Computed values

Calculations on monoclinic Fe-Pd-Ru compound Fe$_{2}$Pd$_{8}$Ru in C2/m, No. 12 with PBEsol yield a density of states within about 0.4 eV of the Fermi level of 1.113 states/eV per atom, a spin polarisation near the Fermi level of -17.66 % and a largest spin moment on one atom of 3.143 μB.

With mTASK, we obtain for tetragonal samarium silver germanide SmAg2Ge2 in I4/mmm (-1% biaxial strain parallel to (001)) a magnetic moment of 1.14 μB per atom.